Simulation summary

gaseous NiCp2⁻, rearranged, anion of: bis(cyclopentadienyl)nickel
functional: ωB97M-V//ωB97X-D3(BJ)
spin multiplicity of the lowest electronic state: 2

gaseous LaCl⁻, anion of: lanthanum monochloride
functional: ωB97M-V//ωB97X-D3(BJ)
spin multiplicity of the lowest electronic state: 2

gaseous RuF4⁻, anion of: ruthenium tetrafluoride
functional: ωB97M-V//ωB97X-D3(BJ)
spin multiplicity of the lowest electronic state: 4

gaseous Mg(allyl)⁻, anion of: (allyl)magnesium
functional: ωB97M-V//ωB97X-D3(BJ)
spin multiplicity of the lowest electronic state: 1

gaseous Co(NH2)2⁺, cation of: diamidocobalt
functional: ωB97M-V//ωB97X-D3(BJ)
spin multiplicity of the lowest electronic state: 5

gaseous IrCl2, name: iridium dichloride
functional: ωB97M-V//ωB97X-D3(BJ)
spin multiplicity of the lowest electronic state: 4

gaseous WFCl3⁺, cation of: trichlorofluorotungsten
functional: ωB97M-V//ωB97X-D3(BJ)
spin multiplicity of the lowest electronic state: 2

gaseous Al(NEtMe)2⁻, anion of: bis(ethylmethylamido)aluminium
functional: ωB97M-V//ωB97X-D3(BJ)
spin multiplicity of the lowest electronic state: 1

gaseous Hf(NEt2)3⁻, anion of: tris(diethylamido)hafnium
functional: ωB97M-V//ωB97X-D3(BJ)
remark: more diffuse functions might bind the anion more
spin multiplicity of the lowest electronic state: 1

gaseous P(OEt), name: ethoxophosphorus
functional: ωB97M-V//ωB97X-D3(BJ)
spin multiplicity of the lowest electronic state: 3

gaseous AuMe3(NMe3)
functional: ωB97M-V//PBE0-D3(BJ)
ground-state spin multiplicity, M = 2S + 1: 1

gaseous Mo(CO)5(thf), thf: tetrahydrofuran
functional: ωB97M-V//PBE0-D3(BJ)
ground-state spin multiplicity, M = 2S + 1: 1

gaseous Ru(CO)2(PMe3)⁺, cation of: dicarbonyl(trimethylphosphine)ruthenium
functional: ωB97M-V//ωB97X-D3(BJ)
spin multiplicity of the lowest electronic state: 2

gaseous SnH2(tBu)⁻, anion of: (tert-butyl)dihydridotin
functional: ωB97M-V//ωB97X-D3(BJ)
spin multiplicity of the lowest electronic state: 1

gaseous SiI3⁺, cation of: triiodosilyl radical
functional: ωB97M-V//ωB97X-D3(BJ)
spin multiplicity of the lowest electronic state: 1

gaseous RhCl2(NH2)⁺, cation of: amidodichlororhodium
functional: ωB97M-V//ωB97X-D3(BJ)
spin multiplicity of the lowest electronic state: 2

gaseous B(AsH3)⁺, cation of: (arsine)boron
functional: ωB97M-V//ωB97X-D3(BJ)
spin multiplicity of the lowest electronic state: 1

gaseous RuI2(CO), name: carbonyldiiodoruthenium
functional: ωB97M-V//ωB97X-D3(BJ)
spin multiplicity of the lowest electronic state: 3

gaseous OsF6⁻, anion of: osmium hexafluoride
functional: ωB97M-V//ωB97X-D3(BJ)
spin multiplicity of the lowest electronic state: 4

gaseous TiMeF⁻, anion of: fluoro(methyl)titanium
functional: ωB97M-V//ωB97X-D3(BJ)
spin multiplicity of the lowest electronic state: 2

gaseous BCl(OH2), name: aquachloroboron
functional: ωB97M-V//ωB97X-D3(BJ)
spin multiplicity of the lowest electronic state: 1

gaseous WH2(SiH3)Cp
functional: ωB97M-V//ωB97X-D3(BJ)
remark: a ground state's spin is unsure
spin multiplicity M of the ground electronic state: 3

gaseous YI2
functional: ωB97M-V//PBE0-D3(BJ)
ground-state spin multiplicity, M = 2S + 1: 2

gaseous MoH(OH)Cl3
functional: ωB97M-V//ωB97X-D3(BJ)
spin multiplicity M of the ground electronic state: 2